DFT results

| Formula | Symmetry | Case | Method | Relaxation volume (216-site supercell) [Å³] | Distance from the defect atom to the nearest Ag atom [Å] | Bader charge of the Al defect atom [e] |
|---|---|---|---|---|---|---|
| cubic Ag | Fm-3m, #225 | Al at a substitutional site (Al_Ag) | r²SCAN | -2.5 | 2.87 | 0.98 |